formula & theory & remark & E$_{a}$ along the proposed path (from separately adsorbed reactants) [eV] \\
\hline
reaction HfCp2Cl2* + H* → HfCp2Cl* + HCl* on Si-terminated HfSi(210) (axes b < c < a) & rev-vdW-DF2 & this method missed its lab check; freeing the products takes more than this barrier; no saddle, and the path may rise further; a reactant or product has no intact minimum & 1.60 \\
surface reaction MoBr$_{2}$* + H* → MoBr* + HBr* on the Si-terminated Mo$_{5}$Si$_{3}$(110) surface & optB88-vdW//rev-vdW-DF2 & the same calculation in rev-vdW-DF2 missed its lab check; no saddle, and the path may rise further; the top lies below the separated reactants or products & 2.44 \\